Computed values

trigonal BaYZn2Ge2 (space group P-3m1) by DFT-r2SCAN => Bader partial charge averaged over Ba sites 1.20 e, Bader partial charge averaged over Y sites 1.70 e, Bader partial charge averaged over Zn sites -0.26 e, Bader partial charge averaged over Ge sites -1.19 e
tetragonal Sc2Mg2AgAu2Zn (space group P-4m2) by DFT-r2SCAN => ħω_p (intraband, unscreened) 5.06 eV, unscreened plasma energy (minimum over polarisation directions) 4.99 eV, lowest volume plasmon energy E_p 12.15 eV, negative of the ratio of the real to the imaginary part of the permittivity at 633 nm 0.76, solar absorptance of an opaque sample 34 %, T_vis of a 10 nm film 46 %
orthorhombic YCoOs (space group Imma) by DFT-HSE06 => computed band gap 0.00 eV
Zr5Al (space group P4/mmm) by DFT-r2SCAN => avg. Bader vol. (Zr) 21.9 Å3, avg. Bader vol. (Al) 22.6 Å3